Calculated properties

ωB97M-V//ωB97X-D3(BJ) run on gas-phase oxidative-addition pathway from MoCl4 + H2 to MoH2Cl4 finished: singlet-path transmission coefficient κ (Eckart tunneling, highest TS, 100 °C) = 1, singlet-path transmission coefficient κ (Eckart tunneling, highest TS, 200 °C) = 1, singlet-path transmission coefficient κ (Eckart tunneling, highest TS, 300 °C) = 1, singlet-path transmission coefficient κ (Eckart tunneling, highest TS, 400 °C) = 1
RPBE//rev-vdW-DF2 run on the reaction C2H4* → 2 CH2* on Pt(111) (remark: not checked against measurements) finished: ΔEr (each adsorbed species calculated separately) = 0.70 eV
rev-vdW-DF2 run on a 4-layer stack of MoS2 in AbA BcB AbA BcB stacking, sites lettered from the bottom, anions in capitals, doped by two symmetric gates, carriers at 300 K, atoms held fixed (remark: not checked against measurements) finished: fractional carrier population of layer 3 from the bottom at an n-type doping of 1×10¹³ cm⁻² = 0.37, fractional carrier population of layer 4 from the bottom at an n-type doping of 1×10¹³ cm⁻² = 0.15, fractional carrier population of layer 1 from the bottom at an n-type doping of 3×10¹³ cm⁻² = 0.27, fractional carrier population of layer 2 from the bottom at an n-type doping of 3×10¹³ cm⁻² = 0.23, fractional carrier population of layer 3 from the bottom at an n-type doping of 3×10¹³ cm⁻² = 0.30, fractional carrier population of layer 4 from the bottom at an n-type doping of 3×10¹³ cm⁻² = 0.20
r2SCAN run on scandium-doped ZrO2 in the polar Pca2_1 phase, Sc on 6.25% of cation sites with compensating V_O on 1.56% of O sites, -1% biaxial strain relative to the polar phase's (111) plane, lowest-energy orientation for this phase, one Zr30Sc2O63 SQS cell (remark: not checked against measurements) finished: shortest lattice parameter of the pseudocubic cell = 5.058 angstrom, intermediate-length cell edge in the pseudocubic setting = 5.091 angstrom, largest of the three pseudocubic cell lengths = 5.250 angstrom